First-principles data

Within r2SCAN+rVV10 on rescaled r2SCAN geometries, H trapped at a vacancy of Si in TiSi (Pnma) (remark: not checked against measurements) is found to have a log10 of the vacancies per host atom needed to trap half of the H (100 °C) of -16.1, a log10 of the vacancies per host atom needed to trap half of the H (400 °C) of -9.1 and a log10 of the vacancies per host atom needed to trap half of the H (800 °C) of -5.8. H trapped at a vacancy of W in WC (P-6m2) was studied in RPBE on rescaled r2SCAN geometries (remark: not checked against measurements), where its log10 of the vacancies per host atom needed to trap half of the H (100 °C) equals -13.9, its log10 of the vacancies per host atom needed to trap half of the H (400 °C) equals -8.1 and its log10 of the vacancies per host atom needed to trap half of the H (800 °C) equals -5.5. H at a vacancy trap on the C sublattice of vanadium carbide (VC) (Fm-3m, No. 225) was studied in RPBE on rescaled r2SCAN geometries (remark: not checked against measurements; run without spin, though r2SCAN would give the crystal moments), where its log10 of the vacancies per host atom needed to trap half of the H (100 °C) equals -23.4, its log10 of the vacancies per host atom needed to trap half of the H (400 °C) equals -12.9 and its log10 of the vacancies per host atom needed to trap half of the H (800 °C) equals -8.1. Within r2SCAN, H at a vacancy trap on the Hf sublattice of hafnium nitride (HfN) (Fm-3m, No. 225) (remark: not checked against measurements) is found to have a log10 of the vacancies per host atom needed to trap half of the H (100 °C) of -3.8, a log10 of the vacancies per host atom needed to trap half of the H (400 °C) of -2.6 and a log10 of the vacancies per host atom needed to trap half of the H (800 °C) of -2.1.